At the DFT (PBEsol) level, the point defect Sc_Y in Y2NiAs2 (P63/mmc) (1 of 12 replaced) shows a substitution energy of 0.35 eV.

According to DFT (PBEsol), the point defect Br_O (next to 1 Cu) in Sr2CuO3 (distrontium cuprate) (Immm) (1 of 15 replaced) has a substitution energy of 2.66 eV.